Computed values

According to PBE, VHfTaSe6 (space group R3) has a net moment of 0.2 μB/atom.

According to HSEsol, a neutral Al-on-Ga antisite in AlGa2As3 (space group I-4m2) (54-atom cell) has a calculated widest gap near the Fermi level of 1.512 eV and a calculated gap between filled and empty levels of 1.512 eV.

According to r2SCAN, a slab cut parallel to the (11-20) plane of molybdenum monocarbide (about 7 Å thick) has a density of states within about 0.2 eV of the Fermi level of 0.428 states/eV per atom.

According to PBEsol, the chalcopyrite copper aluminium diselenide(1 1 0) surface (7.9 Å film) has an ionization energy of 5.4 eV.

According to PBE+D3(BJ), cobalt incorporated on the indium sublattice (next to 1 Ga and 3 Se) in Ga₂In₂SSe₃ (space group P3m1) (1 in 8) has a lattice constant a of 3.857 Å, a lattice constant c of 15.79 Å, a mean distance from the doped site to its 4 nearest neighbours of 2.342 Å and a change in volume per atom of -2.444 %.

At the PBEsol level, low cristobalite (silicon dioxide) shows a lattice constant a of 5.047 Å, a lattice constant c of 7.038 Å, a density of 2.226 g/cm³, a mean distance to the nearest neighbour of 1.620 Å and a mean distance from Si to its 4 nearest neighbours of 1.620 Å. Experiment gives it a = 4.97, c = 6.94 Å (low-cristobalite) and a density of 2.26 g/cm³ (cristobalite, X-ray density, phase in fly ash sintered at 1200 C, X-ray diffraction).

At the PBEsol level, the Ca₃H₂Sn(1 1 0) surface (space group Cmcm) (6.9 Å film) shows a work function of 2.9 eV.

According to r2SCAN, AsGa₄In₄P₇ (space group Pm) has a mean electron mass of 0.09 m_e.

At the PBE level, the N₂VW(1 0 0) surface (space group Imm2) (7.1 Å film) shows a density of states within about 0.2 eV of the Fermi level of 0.549 states/eV per atom.

At the PBEsol level, Mg₃MnNi₈Sn₄ (space group Pm-3m) shows a density of states within about 0.4 eV of the Fermi level of 0.568 states/eV per atom, a spin polarisation near the Fermi level of -9.42 % and a largest spin moment on one atom of 3.480 μB.

According to r2SCAN, Au₅CuSn₆ (space group R-3) has a density of states within about 0.4 eV of the Fermi level of 0.345 states/eV per atom.

At the PBE level, a neutral hydrogen interstitial in ClLiNY (space group R3m) (28-atom cell) shows a largest shift of a host atom of 0.378 Å.

At the PBE level, a sheet of WMoTe4 shows a lattice constant a of 3.567 Å, a lattice constant b of 6.180 Å, a mean distance to the nearest neighbour of 2.744 Å, a height between the outermost atoms of 3.631 Å and a mean distance from Te to its 3 nearest neighbours of 2.745 Å.

According to r2SCAN, CsF₁₂KRb₂Zr₂ (space group P3m1) has an energy of formation of -3.7 eV/atom.

According to SevenNet-0 (machine-learned potential), BCs₄Ga₃Se₁₂ (space group P1) has an energy of formation of -0.7 eV/atom.

According to PBEsol, hafnium incorporated on the lead sublattice (site 2 of 2) in BiLiO₆Pb₂ (space group R3) (1 in 6) has a substitution energy of -7.9 eV.